DFT results

CaC12 [P6/mmm, no. 191], sheet, 1-layer-thick film; DFT-LDA; work function 3.85 eV